Q: What does one-shot HSE06 on r²SCAN+rVV10 orbitals and geometries give for a wurtzite ZnO (0001) slab model (space group P63mc, 7 cation layers, no substrate) (2×2 cell, with 2 × (OH⁻ added on the positive face and H⁺ added on the negative face), doped with 1 In for Zn and 1 N for O per 36 Å² cell, dopants in the middle layers) (remark: not checked against measurements)?
A: The solution energy (taking up bixbyite In2O3 and NH3 and giving off wurtzite ZnO and H2O) is 2.165 eV per In.